Computed values

crystal  case  theory  remark  ¹¹⁵In NQCC (C_Q) [MHz]  electric-field-gradient (EFG) asymmetry η
a-InGaZnO₄ (cooling rate 270 K/ps)  In atom (bonded to 5 O; 3.90 Å from the defect) at interstitial H (charge +1; as a hydroxyl; nearest metals Zn at 2.5 Å, In at 2.8 Å, In at 2.8 Å, Ga at 3.0 Å and In at 3.1 Å)  DFT-r2SCAN  such values missed their lab check, which had only other elements; a learned potential made the glass  -217  0.31